The Si_Hf–La_Hf pair in HfO2 (#29) (charge 0, spin 1/2, about C1 symmetry, nucleus: O with 3 Hf at 2.06 to 2.12 Å, 2.56 Å from the atom with the most spin) was studied in PBEsol on HSE06 geometries (remark: a lower, rearranged state exists; the electron may be partly the host's own), where its isotropic hyperfine interaction with the oxygen-17 nucleus equals -6.39 MHz, its anisotropic ¹⁷O hyperfine coupling constant b (A∥ = a + 2b) equals -12.6 MHz, its ¹⁷O NQCC equals 1.13 MHz and its net unpaired spin inside the atomic Voronoi polyhedron equals 0.079 electrons.
Ga on Sn's site next to a vacancy of O in rutile SnO2 (P42/mnm) (charge +2, spin 1/2, about Cs symmetry, nucleus: O with 1 Ga at 2.19 Å and 2 Sn at 2.20 to 2.21 Å, with the most spin) was studied in PBEsol on HSE06 geometries, where its isotropic hyperfine interaction with the oxygen-17 nucleus equals -19.6 MHz, its anisotropic ¹⁷O hyperfine coupling constant b (A∥ = a + 2b) equals -71.3 MHz, its ¹⁷O NQCC equals -3.48 MHz and its net unpaired spin inside the atomic Voronoi polyhedron equals 0.500 electrons.
The point defect Au_Al in alpha-Al2O3 (#167) (charge -1, spin 1/2, about C1 symmetry, nucleus: O with 3 Al at 1.82 to 1.95 Å and 1 Au at 2.28 Å, 2.28 Å from the atom with the most spin) was studied in DFT-HSE06, where its isotropic hyperfine interaction with the oxygen-17 nucleus equals -48.6 MHz, its anisotropic ¹⁷O hyperfine coupling constant b (A∥ = a + 2b) equals -16.6 MHz, its ¹⁷O NQCC equals 2.01 MHz, its quadrupolar asymmetry parameter ηQ equals 0.84, its net unpaired spin inside the atomic Voronoi polyhedron equals 0.094 electrons and its s contribution to the site's PAW-sphere spin magnetisation equals 0.006 electrons.
Within PBEsol on HSE06 geometries, Al on Ge's site next to N on O's site in rutile GeO2 (P42/mnm) (charge +1, spin 1/2, about C1 symmetry, nucleus: O with 3 Ge at 1.88 to 1.92 Å, 2.98 Å from the atom with the most spin) (remark: this charge is never the stable one) is found to have an isotropic hyperfine interaction with the oxygen-17 nucleus of -1.77 MHz, an anisotropic ¹⁷O hyperfine coupling constant b (A∥ = a + 2b) of -1.99 MHz, a ¹⁷O NQCC of 7.73 MHz and a net unpaired spin inside the atomic Voronoi polyhedron of 0.012 electrons.
The Na_Zn–Cu_Zn pair in ZnO (charge -1, spin 1/2, about Cs symmetry, nucleus: O with 4 Zn at 1.97 to 1.99 Å, 4.92 Å from the atom with the most spin, mean of 2 alike) was studied in DD-PBE0 on HSE06 geometries, where its isotropic hyperfine interaction with the oxygen-17 nucleus equals -1.28 MHz, its anisotropic ¹⁷O hyperfine coupling constant b (A∥ = a + 2b) equals -0.43 MHz, its ¹⁷O NQCC equals 0.17 MHz and its net unpaired spin inside the atomic Voronoi polyhedron equals 0.002 electrons.
The In_Ga–Fe_Ga pair in beta-Ga2O3 (#12) (charge 0, spin 5/2, on the Ga site with 6 O at a mean 2.00 Å and the Ga site with 6 O at a mean 2.00 Å, about C1 symmetry, nucleus: O with 2 Ga at 1.83 to 1.94 Å and 1 Fe at 1.95 Å, 1.95 Å from the atom with the most spin) was studied in DFT-HSE06, where its isotropic hyperfine interaction with the oxygen-17 nucleus equals -13.6 MHz, its anisotropic ¹⁷O hyperfine coupling constant b (A∥ = a + 2b) equals -2.60 MHz, its ¹⁷O NQCC equals 4.21 MHz, its quadrupolar asymmetry parameter ηQ equals 0.81, its net unpaired spin inside the atomic Voronoi polyhedron equals 0.139 electrons and its s contribution to the site's PAW-sphere spin magnetisation equals 0.008 electrons.
Within DFT-HSE06, the point defect Ni_Ti in rutile TiO2 (#136) (charge +1, spin 1/2, about C1 symmetry, nucleus: O with 1 Ni at 1.88 Å and 2 Ti at 1.90 to 2.10 Å, 2.6 Å from the atom with the most spin) (remark: this charge is never the stable one; the ground state is unsure) is found to have an isotropic hyperfine interaction with the oxygen-17 nucleus of -6.00 MHz, an anisotropic ¹⁷O hyperfine coupling constant b (A∥ = a + 2b) of -5.78 MHz, a ¹⁷O NQCC of -7.51 MHz, a quadrupolar asymmetry parameter ηQ of 0.35, a net unpaired spin inside the atomic Voronoi polyhedron of 0.029 electrons and a s contribution to the site's PAW-sphere spin magnetisation of 0.001 electrons.
The Ge_Zr–Al_Zr pair in monoclinic ZrO2 (#14) (charge 0, spin 1/2, about C1 symmetry, nucleus: O with 1 Al at 1.96 Å and 2 Zr at 2.02 to 2.04 Å, 2.5 Å from the atom with the most spin) was studied in PBEsol on HSE06 geometries (remark: a lower, rearranged state exists), where its isotropic hyperfine interaction with the oxygen-17 nucleus equals -6.20 MHz, its anisotropic ¹⁷O hyperfine coupling constant b (A∥ = a + 2b) equals -11.1 MHz, its ¹⁷O NQCC equals -0.71 MHz and its net unpaired spin inside the atomic Voronoi polyhedron equals 0.069 electrons.